Formula & Space group & Case & Theory & Remark & Result \\
\hline
TiNb$_{5}$C$_{3}$N$_{3}$ & P3m1 & - & DFT-r2SCAN & - & crystal density 7.388 g/cc; mean nearest-neighbour (NN) spacing 2.222 Å; unit cell dimension a 3.000 Å; c-axis lattice parameter 17.03 Å; average nearest-neighbor distance at the 6-coordinate Ti site 2.220 Å \\
NiCuYBaO$_{5}$ & P4mm & - & revTPSS & doubtful: it includes the strain energy of another functional's geometry & heat of formation -1.98 eV atom⁻¹ \\
AgTi & P4/mmm & - & rev-vdW-DF2 & doubtful: it includes the strain energy of another functional's geometry & ΔE relative to the R$\bar{3}$m configuration -64.54 meV per atom \\
TaSrNO$_{2}$ & Pmc2$_{1}$ & - & DFT-HSE06 & - & unit cell dimension a 3.971 Å; cell length b 5.766 Å; c-axis lattice parameter 5.765 Å; crystal density 7.913 g/cc; mean nearest-neighbour (NN) spacing 2.084 Å; minimum distance from Ta to its nearest neighbors 1.888 Å \\
MgCu$_{2}$La$_{2}$ & Immm & at the lattice parameters of La$_{2}$Cu$_{2}$Zn & DFT-r2SCAN & - & density of states within about 0.2 eV of the Fermi energy 0.790 states/eV per atom \\
Ni$_{2}$PdLu$_{3}$ & P4/mmm & +2% (100) biaxial strain & r²SCAN+rVV10 & - & calculated bandgap 0.00 eV \\
Al5GaPN2Sb3 & Cm & - & DFT-r2SCAN & - & crystal density 4.315 g/cc; mean nearest-neighbour (NN) spacing 2.210 Å; unit cell dimension a 12.51 Å; cell length b 3.871 Å; c-axis lattice parameter 10.93 Å; lattice parameter β (conventional cell) 113.9 deg \\
C2HCl5 & Pnma & at 1.5 GPa & HSE06+D3 & - & calculated bandgap 6.21 eV \\
GaVF$_{3}$ & Pm$\bar{3}$m & -2% (001) biaxial strain & PBEsol+U & - & maximum local spin moment 2.706 Bohr magnetons \\
W$_{2}$PbSrO$_{8}$ & I$\bar{4}$ & - & GAM & - & calculated bandgap 3.93 eV \\
MoSn2Se3Te3 & P3m1 & - & PBEsol+DMFT & - & max. long-lived d moment (PM state) 0.477 Bohr magnetons; maximum short-time (τ = 0) d-shell moment 1.965 Bohr magnetons; ratio of the quasiparticle effective mass to the band mass 1.266 \\
Fe3Co4Ge & P4/mmm & - & DFT-PBEsol & - & unit cell dimension a 3.968 Å; c-axis lattice parameter 5.646 Å; crystal density 8.889 g/cc; mean nearest-neighbour (NN) spacing 2.432 Å \\
YTeS & Cm & - & DFT-PBEsol & - & bulk elastic modulus 50 GPa \\
TaW4TiN6 & P-6m2 & - & MACE-MPA-0 (machine-learned potential) & - & bulk elastic modulus 391 GPa \\
Pb$_{2}$LaCsO$_{6}$ & P4/mmm & - & DFT-PBEsol & - & volume per atom 15.5 Å³/atom \\
PtCo7 & P-6m2 & - & OFR2 & - & density of states within about 0.2 eV of the Fermi energy 0.812 states/eV per atom; spin polarization around the Fermi energy -62.03 %; maximum local spin moment 1.717 Bohr magnetons \\
Sc3SiS2 & Immm & -0.5% biaxial strain in the (001) plane & DFT-HSE06 & - & volume per atom 18.4 Å³/atom \\
RuPt$_{9}$Mg$_{2}$ & P4/mmm & - & PET-OMat-S (machine-learned potential) & - & bulk elastic modulus 197 GPa \\
Al$_{4}$Ru$_{2}$PtCo & P4mm & - & DFT-HSE06 & - & calculated bandgap 0.00 eV \\
NaLaTi2O6 & P4/mmm & at 10 GPa & SevenNet-0 (machine-learned potential) & - & volume per atom 11.4 Å³/atom \\
In$_{2}$AgAu$_{3}$ & P3m1 & - & PET-OMat-S (machine-learned potential) & - & VRH shear modulus G 14.59 GPa; Hill-averaged Young's modulus 41.20 GPa; elastic stiffness c11 77.14 GPa; elastic stiffness c12 69.10 GPa; elastic stiffness c13 77.23 GPa; elastic stiffness c33 145.8 GPa \\
Cs8SSeTe2 & P2/m & - & r²SCAN50 & - & calculated lowest direct band-gap energy E$_{dir}$ 4.584 eV \\
Al$_{2}$AuCuSe$_{4}$ & I$\bar{4}$ & pressurized to 2 GPa & DFT (LDA) & - & calculated lowest direct band-gap energy E$_{dir}$ 0.585 eV \\
In$_{2}$Ta$_{3}$Hf$_{3}$ & I4mm & - & SOGGA & - & volume per atom 19.6 Å³/atom \\